{"formula": "RuCp2 adsorbed on chlorinated α-Al2O3(0001), with 5.1 terminal Cl and 5.1 bridging OH per nm²", "case": "coverage 0.73 per nm², intact", "xc": "r²SCAN+rVV10", "minimum non-bonding separation of adsorbate Ru from surface Cl [angstrom]": 3.99}